Computed values

| Compound | System | Functional | Remark | Energy above the monoclinic bulk (space group P21/c), with H$_{2}$O referenced to the free molecule at 0 K [meV per cation] |
|---|---|---|---|---|
| T-phase (P42/nmc) Hf$_{0.5}$Zr$_{0.5}$O$_{2}$ (001) film with 2 layers of metal ions and vacuum on both sides | indexed with a = 3.6 Å, b = 3.6 Å, c = 5.2 Å, alternating Hf/Zr layers, coverage of 2 H$_{2}$O per 26 Å² surface cell on each side | one-shot HSE06 on r²SCAN+rVV10 orbitals and geometries | not checked against measurements; it may have no barrier to the lower form; only metastable | 235.2 |